SiCl4* dissociation to SiCl3* + Cl* on the (112) face of Si-terminated tetragonal WSi2 carrying 4.0 N(CH3)2 per nm², lateral cell area: 1.24 nm²
functional: harmonic transition-state theory on rev-vdW-DF2
remark: this method missed its lab check on clean surfaces' barriers; the barrier may be too low, as DFT didn't follow the whole path; may be too fast, as any rise to the separated fragments isn't counted
lg(k_fwd/s⁻¹) at 200 °C: 4.4
lg(k_fwd/s⁻¹) at 300 °C: 6.0
lg(k_fwd/s⁻¹) at 400 °C: 7.1
log10(s_r) at 300 °C, with s_r the reactive sticking coefficient without blocking by the layer: -7.1

Ir(CH2CHCH2)(CO)3* dissociation into Ir(CH2CHCH2)(CO)2* and CO* on Ir(211) with 2.2 preadsorbed CH2CHCH2 per nm², lateral cell area: 1.82 nm²
functional: harmonic transition-state theory on r2SCAN+rVV10//rev-vdW-DF2
remark: the same calculation in rev-vdW-DF2 missed its lab check on clean surfaces' barriers; it may split as it lands; may be too fast, as any rise to the separated fragments isn't counted
lg(k_fwd/s⁻¹) at 200 °C: 10.2
lg(k_fwd/s⁻¹) at 300 °C: 10.4
lg(k_fwd/s⁻¹) at 400 °C: 10.6

reaction Ni(Me-amd)2* → Ni(CH3NC(CH3)NCH2)(Me-amd)* + H* on Al/Ni-terminated NiAl(110) precovered with 7.3 CH3 per nm², 1.64 nm² cell, Me-amd: N,N'-dimethylacetamidinate
functional: harmonic transition-state theory on optB88-vdW//rev-vdW-DF2
remark: the same calculation in rev-vdW-DF2 missed its lab check on clean surfaces' barriers; the surface itself rearranges; a bond is so stretched that an adsorbate may be little more than its pieces; the layer rearranges into a higher form than its reference, and a lower one may exist; the barrier may be far too high, as the path may not begin at the reactant's lowest pose; may be too fast, as any rise to the separated fragments isn't counted
lg(k_fwd/s⁻¹) at 200 °C: -3.7
lg(k_fwd/s⁻¹) at 300 °C: -0.9
lg(k_fwd/s⁻¹) at 400 °C: 1.1

reaction AlCpI* → Al(Cp)* + I* on Al/Cu-terminated θ-CuAl2(101)
functional: harmonic transition-state theory on rev-vdW-DF2
remark: this method missed its lab check on barriers
lg(k_fwd/s⁻¹) at 200 °C: 10.8
lg(k_fwd/s⁻¹) at 300 °C: 11.1
lg(k_fwd/s⁻¹) at 400 °C: 11.4
base-10 logarithm of the per-site reverse rate constant in s⁻¹ at 300 °C and unit coverages: 8.1

MoOF4(a) → MoF4(a) + O(a) on the Mo(110) surface with a preadsorbed aluminum density of 14.3 atoms/nm², lateral cell area: 1.12 nm²
functional: harmonic transition-state theory on RPBE//rev-vdW-DF2
remark: an adsorbed state may be short-lived; it may split as it lands; the barrier may be far too high, as the path may not begin at the reactant's lowest pose; the barrier may be far too high, as the top wasn't joined to the reactant; no saddle, as the path falls straight to the products; may be too fast, as any rise to the separated fragments isn't counted
lg(k_fwd/s⁻¹) at 200 °C: 5.1
lg(k_fwd/s⁻¹) at 300 °C: 6.3
lg(k_fwd/s⁻¹) at 400 °C: 7.2

reaction Ru(CH2CHCH2)2(cod)* → Ru(cyclo[CCH2CH2CHCHCH2CH2CH])(CH2CHCH2)2* + H* on Ru(0001) precovered with 1.9 CH2CHCH2 per nm², 1.59 nm² cell, cod: 1,5-cyclooctadiene
functional: harmonic transition-state theory on r2SCAN+rVV10//rev-vdW-DF2
remark: the same calculation in rev-vdW-DF2 missed its lab check on clean surfaces' barriers; the barrier may be too high, as the path starts above the reactants' lowest state; may be too fast, as any rise to the separated fragments isn't counted
lg(k_fwd/s⁻¹) at 200 °C: 1.3
lg(k_fwd/s⁻¹) at 300 °C: 3.4
lg(k_fwd/s⁻¹) at 400 °C: 4.8

Al(N(CH3)2)3F* → Al(N(CH3)2)2F* + N(CH3)2* on the Al-terminated D0₂₃ ZrAl3(110) surface
functional: harmonic transition-state theory on RPBE//rev-vdW-DF2
lg(k_fwd/s⁻¹) at 200 °C: 10.2
lg(k_fwd/s⁻¹) at 300 °C: 10.7
lg(k_fwd/s⁻¹) at 400 °C: 11.1
base-10 logarithm of the per-site reverse rate constant in s⁻¹ at 300 °C and unit coverages: -3.2

loss of one I atom from adsorbed HfI4 to the Hf/N-terminated HfN(100) surface, leaving HfI3* and I*
functional: harmonic transition-state theory on r2SCAN+rVV10//rev-vdW-DF2
remark: the same calculation in rev-vdW-DF2 missed its lab check on barriers
lg(k_fwd/s⁻¹) at 200 °C: 6.5
lg(k_fwd/s⁻¹) at 300 °C: 7.6
lg(k_fwd/s⁻¹) at 400 °C: 8.4
base-10 logarithm of the per-site reverse rate constant in s⁻¹ at 300 °C and unit coverages: 9.6
log10 of the reactive uptake coefficient per gas-surface collision at T = 300 °C: 0.0

loss of one F atom from adsorbed SiClF2 to the Si/Ti-terminated Ti5Si3(0001) surface, leaving SiClF* and F*
functional: harmonic transition-state theory on r2SCAN+rVV10//rev-vdW-DF2
remark: the same calculation in rev-vdW-DF2 missed its lab check on barriers; run without spin, with rev-vdW-DF2's change with spin added; the program warned about an electronic state; no saddle was found on the path
lg(k_fwd/s⁻¹) at 200 °C: 7.1
lg(k_fwd/s⁻¹) at 300 °C: 8.3
lg(k_fwd/s⁻¹) at 400 °C: 9.2
base-10 logarithm of the per-site reverse rate constant in s⁻¹ at 300 °C and unit coverages: -0.3

the reaction RuHCl(CO)3* + H* → RuCl(CO)3* + H2* on Al/Ru-terminated RuAl(110)
functional: harmonic transition-state theory on optB88-vdW//rev-vdW-DF2
remark: the same calculation in rev-vdW-DF2 missed its lab check on barriers; only an estimate, as no saddle converged
log10(k_f/s⁻¹) at 200 °C, per site at unit coverages: 1.6
log10(k_f/s⁻¹) at 300 °C, per site at unit coverages: 3.9
log10(k_f/s⁻¹) at 400 °C, per site at unit coverages: 5.5
base-10 logarithm of the per-site reverse rate constant in s⁻¹ at 300 °C and unit coverages: 2.8

CHC(O)CHCO(a) → CC(O)CHCO(a) + H(a) on the Rh(100) facet
functional: harmonic transition-state theory on r2SCAN+rVV10//rev-vdW-DF2
remark: the same calculation in rev-vdW-DF2 missed its lab check on barriers
lg(k_fwd/s⁻¹) at 200 °C: 7.3
lg(k_fwd/s⁻¹) at 300 °C: 8.5
lg(k_fwd/s⁻¹) at 400 °C: 9.3
base-10 logarithm of the per-site reverse rate constant in s⁻¹ at 300 °C and unit coverages: 6.7

elementary step SiH3N(CH3)2* → N(CH3)2* + SiH3* over the Si termination of Mo3Si(110) in the presence of preadsorbed bromine (7.4 atoms/nm²), lateral cell area: 1.35 nm²
functional: harmonic transition-state theory on r2SCAN+rVV10//rev-vdW-DF2
remark: the same calculation in rev-vdW-DF2 missed its lab check on clean surfaces' barriers; may be too fast, as any rise to the separated fragments isn't counted
lg(k_fwd/s⁻¹) at 200 °C: -25.8
lg(k_fwd/s⁻¹) at 300 °C: -19.7
lg(k_fwd/s⁻¹) at 400 °C: -15.4
log10(s_r) at 300 °C, with s_r the reactive sticking coefficient without blocking by the layer: -32.4

acac* + CH3CH2OH* → Hacac* + CH3CH2O* on Cu(111), Hacac: acetylacetone (enol), acac: acetylacetonate
functional: harmonic transition-state theory on r2SCAN+rVV10//rev-vdW-DF2
remark: the same calculation in rev-vdW-DF2 missed its lab check on barriers; a lower minimum lies just before the saddle
log10(k_f/s⁻¹) at 200 °C, per site at unit coverages: 10.6
log10(k_f/s⁻¹) at 300 °C, per site at unit coverages: 10.7
log10(k_f/s⁻¹) at 400 °C, per site at unit coverages: 10.8

SiCl4(a) → SiCl3(a) + Cl(a) on Si-terminated t-MoSi2(112) predosed to a coverage of 5.6 I atoms/nm², lateral cell area: 1.24 nm²
functional: harmonic transition-state theory on r2SCAN+rVV10//rev-vdW-DF2
remark: the same calculation in rev-vdW-DF2 missed its lab check on clean surfaces' barriers; the surface itself rearranges; the barrier may be too high, as the path starts above the reactants' lowest state; the layer rearranges into a higher form than its reference, and a lower one may exist; the search may have missed a lower arrangement of the layer; may be too fast, as any rise to the separated fragments isn't counted
lg(k_fwd/s⁻¹) at 200 °C: -13.9
lg(k_fwd/s⁻¹) at 300 °C: -9.4
lg(k_fwd/s⁻¹) at 400 °C: -6.2

elementary step SiH2N(CH3)2* → N(CH3)2* + SiH2* on CoSi2(110) with mixed Co/Si termination
functional: harmonic transition-state theory on RPBE//rev-vdW-DF2
remark: the saddle has no imaginary mode on a rigid slab; the barrier may be too low, as DFT didn't follow the whole path
lg(k_fwd/s⁻¹) at 200 °C: 6.3
lg(k_fwd/s⁻¹) at 300 °C: 7.6
lg(k_fwd/s⁻¹) at 400 °C: 8.5
base-10 logarithm of the per-site reverse rate constant in s⁻¹ at 300 °C and unit coverages: 5.3

the reaction SiH2I2* → SiH2I* + I* on Si-terminated IrSi(011) (axes b < a < c) precovered with 2.5 CH2CHCH2 per nm², 1.57 nm² cell
functional: harmonic transition-state theory on rev-vdW-DF2
remark: this method missed its lab check on clean surfaces' barriers; it may split as it lands; the saddle is mainly another motion than the bond's breaking
lg(k_fwd/s⁻¹) at 200 °C: 5.3
lg(k_fwd/s⁻¹) at 300 °C: 6.5
lg(k_fwd/s⁻¹) at 400 °C: 7.4

the reaction SiH3CH3* → SiH2CH3* + H* on Si-terminated NiSi2(111) precovered with 7.8 CO per nm², 1.15 nm² cell
functional: harmonic transition-state theory on RPBE//rev-vdW-DF2
remark: an adsorbed state may be short-lived; the layer has a lower arrangement that the search missed; the surface itself rearranges; the layer is metastable; the reactant is unbound in this method, so this means little
lg(k_fwd/s⁻¹) at 200 °C: 3.5
lg(k_fwd/s⁻¹) at 300 °C: 4.9
lg(k_fwd/s⁻¹) at 400 °C: 5.8

reaction Al(C2H5)2(EtCp)* → Al(C2H5)2* + (EtCp)* on Al/Co-terminated CoAl(110)
functional: harmonic transition-state theory on rev-vdW-DF2
remark: this method missed its lab check on barriers; an adsorbate's ring lies on the surface, and has nearly left its metal
lg(k_fwd/s⁻¹) at 200 °C: 8.3
lg(k_fwd/s⁻¹) at 300 °C: 9.3
lg(k_fwd/s⁻¹) at 400 °C: 10.1

reaction SiH2I2* → SiH2I* + I* on Si-terminated PtSi(011) (axes b < a < c) precovered with 4.4 PF3 per nm², lateral cell area: 1.58 nm²
functional: harmonic transition-state theory on optB88-vdW//rev-vdW-DF2
remark: the same calculation in rev-vdW-DF2 missed its lab check on clean surfaces' barriers; the layer has a lower arrangement that the search missed; the surface itself rearranges; the layer rearranges into a higher form than its reference, and a lower one may exist; the search may have missed a lower arrangement of the layer
lg(k_fwd/s⁻¹) at 200 °C: 6.0
lg(k_fwd/s⁻¹) at 300 °C: 7.1
lg(k_fwd/s⁻¹) at 400 °C: 7.9

Ta(CH3)NCl2(ads) → TaNCl2(ads) + CH3(ads) on ε-TaN(10-11) (N termination)
functional: harmonic transition-state theory on optB88-vdW//rev-vdW-DF2
remark: the same calculation in rev-vdW-DF2 missed its lab check on barriers; an earlier saddle may be higher
lg(k_fwd/s⁻¹) at 200 °C: 6.8
lg(k_fwd/s⁻¹) at 300 °C: 7.8
lg(k_fwd/s⁻¹) at 400 °C: 8.5
base-10 logarithm of the per-site reverse rate constant in s⁻¹ at 300 °C and unit coverages: 2.9

reaction Al(CH3)3* → Al(CH3)2* + CH3* on Al/Sc-terminated Al3Sc(111) precovered with 2.5 (MeCp) per nm², lateral cell area: 2.03 nm²
functional: harmonic transition-state theory on r2SCAN+rVV10//rev-vdW-DF2
remark: the same calculation in rev-vdW-DF2 missed its lab check on clean surfaces' barriers; the surface itself rearranges; the layer rearranges into a higher form than its reference, and a lower one may exist; may include a further rebuilding of the surface
lg(k_fwd/s⁻¹) at 200 °C: 6.5
lg(k_fwd/s⁻¹) at 300 °C: 7.2
lg(k_fwd/s⁻¹) at 400 °C: 7.7
base-10 logarithm of the per-site reverse rate constant in s⁻¹ at 300 °C and unit coverages: 7.6

CH2NH2* dissociation to CH2* + NH2* on Ni2Al3(10-11)-Al
functional: harmonic transition-state theory on optB88-vdW//rev-vdW-DF2
remark: the same calculation in rev-vdW-DF2 missed its lab check on barriers
lg(k_fwd/s⁻¹) at 200 °C: 1.7
lg(k_fwd/s⁻¹) at 300 °C: 3.9
lg(k_fwd/s⁻¹) at 400 °C: 5.5
base-10 logarithm of the per-site reverse rate constant in s⁻¹ at 300 °C and unit coverages: -7.3

adsorbate reaction SiCH3* + H* ⟶ CH4* + Si* on the (111) surface of platinum
functional: harmonic transition-state theory on rev-vdW-DF2
remark: this method missed its lab check on barriers
log10(k_f/s⁻¹) at 200 °C, per site at unit coverages: -10.0
log10(k_f/s⁻¹) at 300 °C, per site at unit coverages: -6.0
log10(k_f/s⁻¹) at 400 °C, per site at unit coverages: -3.2
base-10 logarithm of the per-site reverse rate constant in s⁻¹ at 300 °C and unit coverages: -0.4

HCl* → Cl* + H* on Si-terminated TaSi2(10-12) with 5.2 Cl/nm² preadsorbed, lateral cell area: 1.53 nm²
functional: harmonic transition-state theory on rev-vdW-DF2
remark: this method missed its lab check on clean surfaces' barriers
lg(k_fwd/s⁻¹) at 200 °C: 9.9
lg(k_fwd/s⁻¹) at 300 °C: 10.3
lg(k_fwd/s⁻¹) at 400 °C: 10.6
base-10 logarithm of the per-site reverse rate constant in s⁻¹ at 300 °C and unit coverages: 0.9

reaction Al(CH3CH(CH2)CH3)I2* → AlI2* + CH3CH(CH2)CH3* on Al/Cu-terminated η2-CuAl(001) (axes b < c < a)
functional: harmonic transition-state theory on rev-vdW-DF2
remark: this method missed its lab check on barriers
lg(k_fwd/s⁻¹) at 200 °C: 6.2
lg(k_fwd/s⁻¹) at 300 °C: 7.3
lg(k_fwd/s⁻¹) at 400 °C: 8.0
base-10 logarithm of the per-site reverse rate constant in s⁻¹ at 300 °C and unit coverages: 8.5
log10 of the reactive uptake coefficient per gas-surface collision at T = 300 °C: 0.0

elementary step SiC(CH3)(NCH3)2* → Me-amd* + Si* on Co(0001) (Me-amd = N,N'-dimethylacetamidinate), Me-amd: N,N'-dimethylacetamidinate
functional: harmonic transition-state theory on optB88-vdW//rev-vdW-DF2
remark: the same calculation in rev-vdW-DF2 missed its lab check on barriers; no saddle was found on the path
lg(k_fwd/s⁻¹) at 200 °C: 13.0
lg(k_fwd/s⁻¹) at 300 °C: 13.1
lg(k_fwd/s⁻¹) at 400 °C: 13.1
base-10 logarithm of the per-site reverse rate constant in s⁻¹ at 300 °C and unit coverages: 3.6

reaction Ti(N(CH3)2)3(Cp)* → Ti(N(CH3)2)3* + (Cp)* on Si-terminated C49-TiSi2(021) (axes a < c < b)
functional: harmonic transition-state theory on r2SCAN+rVV10//rev-vdW-DF2
remark: the same calculation in rev-vdW-DF2 missed its lab check on barriers; only an estimate, as no saddle converged
lg(k_fwd/s⁻¹) at 200 °C: 4.6
lg(k_fwd/s⁻¹) at 300 °C: 6.1
lg(k_fwd/s⁻¹) at 400 °C: 7.1
base-10 logarithm of the per-site reverse rate constant in s⁻¹ at 300 °C and unit coverages: -0.6
log10 of the reactive uptake coefficient per gas-surface collision at T = 300 °C: -3.2